Calculated properties

DFT (r2SCAN) predicts that migration of the Hf interstitial in c-BN (path: the lowest for long-range travel, charge +4) (remark: not checked against measurements) has a migration barrier of 4.26 eV, a migration volume (positive if pressure raises the barrier) of 3.8 Å³, a slope of the migration barrier with tensile biaxial strain in the (001) plane (minimum over orientations) of -264 meV/%, a slope of the migration barrier with tensile biaxial strain in the (001) plane (maximum over orientations) of -67 meV/%, a slope of the migration barrier with tensile strain under uniaxial stress along [110] (minimum over orientations) of -306 meV/% and a slope of the migration barrier with tensile strain under uniaxial stress along [110] (maximum over orientations) of 92 meV/%.
PBEsol on r2SCAN geometries gives vacancy-assisted Bi migration in Zr in P63/mmc, No. 194 (substituting for Zr, as a complex with a vacant Zr site) (remark: not checked against measurements) a migration barrier (within the (001) plane) of 0.76 eV, a upper bound on the migration barrier (in all three dimensions) of 0.92 eV, a top of the highest hop in which the guest moves (above the lowest guest-vacancy pair) of 0.76 eV and a solute-vacancy binding energy (positive if they attract) of 0.25 eV.
PBEsol on r2SCAN geometries gives vacancy-assisted Rh migration in V2AlC in P63/mmc, No. 194 (substituting for Al, as a complex with a vacant Al site) (remark: not checked against measurements; activation energies built on it missed their lab check) a migration barrier (within the (001) plane) of 1.01 eV and a top of the highest hop in which the guest moves (above the lowest guest-vacancy pair) of 1.01 eV.
RPBE gives diffusion of the pair of substitutional P and a vacancy on Al sites along the Σ11 (113)[1-10] symmetric tilt grain boundary in L12 Al3Sc (remark: not checked against measurements; a lower path may exist) a migration barrier (along [1-10]) of 1.27 eV, a migration barrier (along [33-2]) of 1.38 eV, a migration barrier in the easiest direction minus the bulk's of 0.19 eV and a migration barrier in the easiest direction minus the bulk's, plus the segregation energy of -0.37 eV.
RPBE on r2SCAN geometries gives vacancy-assisted Mn migration in Ni3Si in Pm-3m, No. 221 (substituting for Ni, as a complex with a vacant Ni site) (remark: not checked against measurements; an upper bound; activation energies built on it missed their lab check) a migration barrier (in all three dimensions) of 0.93 eV and a top of the highest hop in which the guest moves (above the lowest guest-vacancy pair) of 0.63 eV.
RPBE predicts that diffusion of the interstitial B along the (114)[1-10] symmetric tilt grain boundary in C11b MoSi2 (remark: not checked against measurements) has a migration barrier (along [22-1]) of 1.75 eV.
DFT (r2SCAN) predicts that diffusion of the O self-interstitial along the Σ13 (510)[001] symmetric tilt grain boundary in rock-salt MgO (charge 0) (remark: this method missed its lab check) has a migration barrier (along [1-50]) of 2.79 eV.
RPBE on r2SCAN geometries gives migration of the Li interstitial in TiB2 in P6/mmm, No. 191 (remark: not checked against measurements) a migration barrier (within the (001) plane) of 0.35 eV and a migration barrier (in all three dimensions) of 1.72 eV.